First-principles data

Formula, Symmetry, Method, 3d orbital population per V atom (occupied states), Occupied V 3d band center relative to the Fermi level [eV], 3d orbital population per Mn atom (occupied states), Occupied Mn 3d band center relative to the Fermi level [eV], 3p orbital population per Al atom (occupied states), Occupied Al 3p band center relative to the Fermi level [eV]
VMn5Al4, "P4/mmm, No. 123", DFT (r2SCAN), 3.9, -2.10, 5.8, -2.90, 2.5, -3.90